Computed values

Formula	Case	Functional	Remark	Rh 3d5/2 core-level binding energy relative to E<sub>F</sub> (calibrated against one experimental peak) [eV]	Rh 3d5/2 core-level shift with respect to the substrate line [eV]
clean Rh(111) surface	surface Rh atom (bonded to 9 Rh, and to 2 C of the adsorbate; 0.2 Å above the adsorbate-free surface's top heavy atom) beside reacted Cr(CO)6 (split into C4CrO4 (on Rh) and 2 × CO (on Rh)), coverage 1.01 per nm²	RPBE ΔSCF on r2SCAN+rVV10 geometries	its lab check passed, but had no case like this; other products may be lower	306.87	-0.35